Task: estimate the r2SCAN result for BiGa3 (space group P4mm, No. 99).
Answer: bare conduction-electron plasma energy Ep 7.32 eV, minimum unscreened ħω_p over polarizations 6.53 eV, first (lowest) plasmon energy 13.90 eV, localized surface plasmon resonance quality factor −ε1/ε2 at 633 nm 0.46, solar-weighted absorptance of an optically thick sample 23 % and daylight transmittance of a 10 nm film 8 %

Q: What does r2SCAN give for Ca2CuUS5 (space group Cmc21)?
A: The principal EFG component Vzz at the Cu site is 3.37 ×10²¹ V/m², the EFG asymmetry parameter η at the Cu site is 0.93, the Cu quadrupolar coupling constant CQ (absolute value) is 17.9 MHz and the highest nuclear quadrupole resonance frequency of copper is 10.2 MHz.

Q: What does r2SCAN give for MgNi2Ga2 (space group P4/mbm)?
A: The Ni 3d projected DOS at the Fermi level (states/eV per Ni atom) is 0.32, the Ga 4s projected DOS at the Fermi level (states/eV per Ga atom) is 0.041 and the Ga 4p projected DOS at the Fermi level (states/eV per Ga atom) is 0.23.

Q: What does r2SCAN+rVV10 give for Rb2Te3Zn2 (space group C2/m, No. 12)?
A: The occupation n_5p per Te atom is 5.1 and the VBM-referenced center of mass of the occupied Te 5p partial DOS is -2.38 eV.